{"formula": "BaBi2O6", "sg": "P-31m", "xc": "r²SCAN for the defects, against the other code's G0W0 band edges", "p-type doping limit above the G0W0 VBM [eV]": 1.55, "n-type dopability limit EC − EF (EC from one-shot GW) [eV]": -1.14}
{"formula": "GdNiGe3", "sg": "Cmmm", "xc": "DFT-r2SCAN", "theoretical density [g/cm^3]": 7.97, "energy relative to competing phases [meV per atom]": -6, "atomization energy per atom [eV/atom]": 4.66, "electronic density of states at the Fermi level N(EF) [per eV per atom]": 0.24}
{"formula": "Zr2Ti3Si4", "sg": "P2_1/c", "xc": "DFT-r2SCAN", "G-modulus [GPa]": 109, "Young's modulus E [GPa]": 263}
{"formula": "(221)-oriented ScMo surface", "sg": "Pm-3m", "xc": "DFT-r2SCAN", "remark": "perhaps lowered by a distortion", "surface energy σ [J m-2]": 0.87}
{"formula": "CaSn2As2", "sg": "R-3m", "xc": "r²SCAN+rVV10", "G-modulus [GPa]": 36, "Young's modulus E [GPa]": 86}
{"formula": "Nb2ReOs", "sg": "Fm-3m", "case": "(110) surface", "xc": "DFT-r2SCAN", "surface energy σ [J m-2]": 2.54}
{"formula": "(0001)-oriented Y3In surface", "sg": "P6_3/mmc", "xc": "DFT-PBEsol", "surface energy σ [J m-2]": 1.07}
{"formula": "Sr7GeTa32O88", "sg": "P312", "xc": "DFT-HSE06", "theoretical band-gap energy [eV]": 4.40}
{"formula": "olivine-type Mg2SnS4", "xc": "r²SCAN+rVV10", "total magnetic moment per atom [μB per atom]": 0.00}
{"formula": "BaTe3", "sg": "P-421m", "case": "gap: HSE06, wavelength: 589, thickness: 500", "xc": "r²SCAN with independent particles and HSE06's gap, where absorption reaches 1 per μm", "remark": "by direct transitions alone, 0.21 eV above the indirect gap", "threshold energy hν for an absorption coefficient of 1 per micron [eV]": 1.73}
{"formula": "CrMo7F48", "sg": "Immm", "xc": "HSE06+D3", "total magnetic moment per atom [μB per atom]": 0.00}
{"formula": "Sb2OF8", "sg": "P2/c", "xc": "DFT-HSE06", "theoretical smallest valence-to-conduction band separation at the same k-point [eV]": 4.65}